Simulation summary

According to DFT-r2SCAN, a neutral Ti vacancy in TiMnTe4 (space group P-3m1) (24-atom cell, from the pure elements) (remark: doubtful: it includes the strain energy of another functional's geometry) has an E_form of 3.76 eV.
At the r2SCAN+rVV10 level, neutral antisite Na on the K sublattice in KNa2PO3S (space group Cm) (pure-element reservoirs, 32-atom supercell) shows an E_form of 0.54 eV.
At the PET-OMat-S (machine-learned potential) level, the neutral Zn self-interstitial in Hg5ZnSeTe5 (space group P1) (pure-element reservoirs, 36-atom supercell) shows an E_form of 0.71 eV.
According to BEEF-vdW, a neutral La vacancy (site 2 of 2) in La2AgIn3 intermetallic (space group P3m1) (pure-element reservoirs, 36-atom supercell) (remark: doubtful: it includes the strain energy of another functional's geometry) has an E_form of 2.40 eV.
According to r2SCAN+SOC, a neutral C interstitial defect in calcium platinum boride CaPt6B2 (space group P-31m) (pure-element reservoirs, 27-atom supercell) (remark: doubtful: it includes the strain energy of another functional's geometry) has an E_form of 2.27 eV.
According to r2SCAN+D3(BJ)-ATM, a neutral Pd-on-Te antisite in Cs2PdSeTe (space group Imm2) (35-atom cell, from the pure elements) has an E_form of 2.64 eV.
According to DFT-PBEsol, a neutral O interstitial in Ba4Au3Al (space group Pmm2) (32-atom cell, from the pure elements) has an E_form of -4.83 eV.
According to r2SCAN+SOC, a neutral Te vacancy (next to 1 Hg, 1 Pb and 2 Zn) in lead mercury zinc telluride PbHgZn2Te4 (space group Pmm2) (pure-element reservoirs, 32-atom supercell) (remark: doubtful: it includes the strain energy of another functional's geometry) has an E_form of 1.23 eV.
At the DFT-HSE06 level, neutral antisite Mg on the Hf sublattice in magnesium hafnium oxide Mg2HfO4 (space group I41/amd) (pure-element reservoirs, 28-atom supercell) (remark: doubtful: two programs disagree under PBEsol) shows an E_form of 8.65 eV.
According to optB86b-vdW, a neutral Li interstitial defect in B5N4P (space group Imm2) (pure-element reservoirs, 70-atom supercell) (remark: doubtful: it includes the strain energy of another functional's geometry) has an E_form of 4.90 eV.
According to DFT (LDA), the neutral Sn self-interstitial in tin germanide SnGe5 (space group P-3m1) (Sn-rich case, periodic cell with 36 atoms) (remark: doubtful: it includes the strain energy of another functional's geometry) has an E_form of 1.95 eV.
According to r2SCAN+D3(BJ), a neutral Sc vacancy in barium scandium hafnium oxide BaSc2HfO6 (space group Pmc21) (pure-element reservoirs, 40-atom supercell) (remark: doubtful: it includes the strain energy of another functional's geometry) has an E_form of 13.07 eV.
According to DFT (LDA), a neutral Ca vacancy in CaRuIrSi2 (space group I-4m2) (25-atom cell, from the pure elements) (remark: doubtful: it includes the strain energy of another functional's geometry) has an E_form of 4.10 eV.
At the AM05 level, neutral antisite Au on the Zn sublattice in Mg3Au2Zn2 intermetallic (space group Cmmm) (pure-element reservoirs, 28-atom supercell) (remark: doubtful: it includes the strain energy of another functional's geometry) shows an E_form of -0.79 eV.
According to DFT-r2SCAN, a neutral Ca vacancy in Ca3Mg4 intermetallic (space group P63/m) (Mg-rich case, periodic cell with 28 atoms) has an E_form of 0.88 eV.
At the SevenNet-l3i5 (machine-learned potential) level, a neutral Ca vacancy in CaPtGa intermetallic (space group P-6m2) (pure-element reservoirs, 36-atom supercell) (remark: doubtful: it relaxed to a cell whose proportions differ from the given one's by over 8%) shows an E_form of 2.70 eV.